Computed values

LDA gives a neutral palladium vacancy (site 3 of 5) in tetragonal AgPd14Nb [P4/mmm] (32-atom supercell, referenced to the pure elements) (remark: doubtful: it includes the strain energy of another functional's geometry) a formation energy of 2.0 eV.